Calculations on NbN in Fm-3m (under a constant hydrostatic pressure of 4 GPa, in shear on (110) along [1-10], other stresses relaxed, stress and strain counted from the hydrostatic state) with DFT-r2SCAN (remark: in r2SCAN the structure is unstable, or nearly so, even before it's strained) yield an enthalpy per atom relative to the unsheared state at a shear strain of 1.4% of 1.9 meV/atom, an enthalpy per atom relative to the unsheared state at a shear strain of 3.5% of 11.5 meV/atom, an enthalpy per atom relative to the unsheared state at a shear strain of 7% of 43.4 meV/atom, an enthalpy per atom relative to the unsheared state at a shear strain of 10.5% of 92.3 meV/atom, an enthalpy per atom relative to the unsheared state at a shear strain of 14% of 151.9 meV/atom and an enthalpy per atom relative to the unsheared state at a shear strain of 17.5% of 217.0 meV/atom. With DFT-r2SCAN, we obtain for tetragonal TaAl3 in No. 139 (D0_22, constant P = −2 GPa, tension ∥ [001], other stress components relaxed, stress and strain relative to the hydrostatic reference) (remark: past the first instability in r2SCAN) a H(ε = 30%) − H(ε = 0) in tension of 667.5 meV/atom. With DFT-r2SCAN, we obtain for cubic RuSi in No. 221 (shear plane (110), shear direction [001], isotropic tension held at 2 GPa, remaining stresses relaxed, with the hydrostatically expanded crystal as the stress and strain reference) (remark: past the first instability in r2SCAN) an enthalpy per atom relative to the unsheared state at a shear strain of 35% of 308.7 meV/atom.